r2SCAN meta-GGA predicts that MgLa2FeO6 in C2/m (P = 2 GPa) (remark: doubtful: the run may have ended in a false, metastable or unconverged electronic or spin state) has a minimum first-shell distance around Fe of 1.876 angstrom and a maximum distance from Fe to its first-shell neighbors of 1.877 angstrom.